First-principles data

Within B1WC, a neutral Te vacancy (site 1 of 4) in RbSc5Te8 in C2/m (28-atom cell) is found to have a calculated gap between filled and empty levels of 0.000 eV. Sb substituting for Si (site 1 of 3) in Ge3Si in P3 (5.56% Sb) was studied in DFT-PBEsol, where its calculated gap between filled and empty levels equals 0.000 eV. Mn substituting for Fe (site 2 of 3) in Li4NbFe3O12 in P2 (1 in 6) was studied in DFT-HSE06 (remark: not the ground state), where its calculated gap between filled and empty levels equals 0.429 eV, its net spin moment of the cell equals 19 μB and its largest spin moment on one atom equals 2.918 μB. Within vdW-DF2, the $\mathrm{Zn_{Ag}}$ defect in wurtz-stannite Ag$_2$CdSnS$_4$ (1 in 8) is found to have a calculated gap between filled and empty levels of 0.000 eV. The $\mathrm{Se_{I}}$ defect (site 1 of 2) in triclinic CuFeBr$_2$I$_2$ in P1, No. 1 (1 in 8) was studied in DFT-PBEsol, where its calculated gap between filled and empty levels equals 0.195 eV. Within DFT-PBEsol, trigonal Cd$_6$S$_2$SeTe$_3$ in P3m1, No. 156 is found to have a calculated gap between filled and empty levels of 0.051 eV. Mo substituting for In in In2Ge2O7 in I41/amd (1 in 8) was studied in DFT-HSE06, where its calculated gap between filled and empty levels equals 1.338 eV, its net spin moment of the cell equals 3 μB and its largest spin moment on one atom equals 2.587 μB. The $\mathrm{Sn_{Co}}$ defect in orthorhombic AgCoF$_4$ in Cmmm, No. 65 (1 in 4) was studied in r²SCANh (remark: not the ground state), where its calculated gap between filled and empty levels equals 0.000 eV, its net spin moment of the cell equals 11 μB and its largest spin moment on one atom equals 3.193 μB. Within DFT-PBEsol, Pt substituting for Lu in fergusonite LuNbO4 in C2/c (1 in 4) is found to have a calculated gap between filled and empty levels of 0.405 eV. The $\mathrm{v_{F}}^{0}$ defect (site 1 of 4) in tetragonal barium tetrafluoridobromate(III) (BaBr$_2$F$_8$) in I$\bar{4}$, No. 82 (44-atom cell) was studied in DFT-HSE06, where its calculated gap between filled and empty levels equals 2.762 eV, its net spin moment of the cell equals 1 μB and its largest spin moment on one atom equals 0.328 μB. Within DFT-HSE06, the $\mathrm{v_{Si}}^{0}$ defect (site 1 of 4) in trigonal SiSn in P3m1, No. 156 (32-atom cell) is found to have a calculated gap between filled and empty levels of 0.000 eV. Within BEEF-vdW, the $\mathrm{Lu_{Sr}}$ defect in antiperovskite Sr$_3$SnO in Pm$\bar{3}$m, No. 221 (16.7% Lu) is found to have a calculated gap between filled and empty levels of 0.000 eV. The $\mathrm{Mo_{W}}^{0}$ defect in trigonal WMo$_2$S$_5$Te in P3m1, No. 156 (63-atom cell) was studied in rev-vdW-DF2, where its calculated gap between filled and empty levels equals 0.000 eV. Within r²SCAN+rVV10, Ge substituting for Se (site 2 of 3) in ZrSe3 in P21/m (1 in 24) is found to have a calculated gap between filled and empty levels of 0.000 eV. Within DD-r²SCANH, the $\mathrm{Ag_{Mg}}$ defect in calcium titanate-type magnesium aluminium oxide (1 in 10) is found to have a calculated gap between filled and empty levels of 4.398 eV, a net spin moment of the cell of 1 μB and a largest spin moment on one atom of 0.546 μB. Within DFT-HSE06, the $\mathrm{Va_{F}}^{0}$ defect (site 2 of 2) in monoclinic RbH$_4$VO$_2$F$_4$ in C2/c, No. 15 (24-atom cell) is found to have a calculated gap between filled and empty levels of 0.920 eV, a net spin moment of the cell of 5 μB and a largest spin moment on one atom of 2.675 μB. Within SCAN+rVV10, the $\mathrm{Si_{As}}$ defect (site 3 of 6) in rhombohedral In$_2$Al$_5$As$_6$Sb in R3m, No. 160 (4.17% Si) is found to have a calculated gap between filled and empty levels of 0.000 eV. The $\mathrm{As_{S}}$ defect in monoclinic NaLiH$_2$S$_2$ in C2, No. 5 (1 in 8) was studied in DD-RSH-CAM, where its calculated gap between filled and empty levels equals 3.142 eV and its net spin moment of the cell equals 1 μB. The $\mathrm{v_{Te}}^{0}$ defect in trigonal Mo$_2$S$_3$Te in P$\bar{3}$m1, No. 164 (36-atom cell) was studied in r²SCAN+D3(BJ), where its calculated gap between filled and empty levels equals 0.000 eV. Within rVV10, the $\mathrm{Lu_{Bi}}$ defect (3-fold site) in laitakarite (Bi$_4$Se$_3$) (1 in 16) is found to have a calculated gap between filled and empty levels of 0.000 eV. The $\mathrm{Cr_{Sn}}$ defect in stannite-type copper cadmium tin selenide (1 in 4) was studied in r²SCAN+rVV10, where its calculated gap between filled and empty levels equals 0.032 eV. The $\mathrm{P_{Se}}$ defect (site 3 of 4) in trigonal In$_8$Te$_3$Se$_4$S in P3m1, No. 156 (1 in 12) was studied in DD-r²SCANH, where its calculated gap between filled and empty levels equals 0.173 eV and its largest spin moment on one atom equals 0.308 μB. Within LC-ωPBE, a neutral Mn vacancy in Fr2MnCl4 in I4/mmm (28-atom cell) is found to have a calculated gap between filled and empty levels of 6.515 eV, a net spin moment of the cell of 3 μB and a largest spin moment on one atom of 4.601 μB. The $\mathrm{v_{Sc}}^{0}$ defect in orthorhombic LaSc$_2$BiO$_6$ in Pmm2, No. 25 (30-atom cell) was studied in DFT-PBEsol, where its calculated gap between filled and empty levels equals 1.033 eV. Within DFT (LDA), CdIn4Sb4Se in Cm is found to have a calculated gap between filled and empty levels of 0.000 eV. Within sX-LDA, vanadium replacing tellurium (3-fold site) in rhombohedral GeAs$_2$Te$_4$ in R$\bar{3}$m, No. 166 (1 in 16) (remark: doubtful: the moment doesn't fit the electron count, so bands are partly filled on this k-mesh) is found to have a calculated gap between filled and empty levels of 0.000 eV, a net spin moment of the cell of 3.591 μB and a largest spin moment on one atom of 2.755 μB. Within SCAN+rVV10, a neutral As-on-Sb antisite (site 2 of 3) in Ga7AsSb6 in Imm2 (28-atom cell) is found to have a calculated gap between filled and empty levels of 0.000 eV. trigonal CdZn$_3$Se$_2$Te$_2$ in P3m1, No. 156 was studied in vdW-DF3-opt1, where its calculated gap between filled and empty levels equals 0.000 eV. The $\mathrm{v_{La}}^{0}$ defect in monoclinic La$_2$MoO$_6$ in P2$_1$/c, No. 14 (36-atom cell) was studied in DFT-PBEsol, where its calculated gap between filled and empty levels equals 0.527 eV. The $\mathrm{O_{i}}^{0}$ defect in orthorhombic In$_4$NP$_2$As in Amm2, No. 38 (32-atom cell) was studied in SCAN+rVV10, where its calculated gap between filled and empty levels equals 0.000 eV. A neutral Nb-on-Ta antisite (site 2 of 2) in TaNbAsP in Pc (32-atom cell) was studied in DFT-HSE06, where its calculated gap between filled and empty levels equals 0.000 eV. The $\mathrm{Te_{P}}$ defect (next to 3 Al and 1 In) in trigonal In$_5$AlP$_2$As$_4$ in P3m1, No. 156 (1 in 8) was studied in optB86b-vdW, where its calculated gap between filled and empty levels equals 0.000 eV.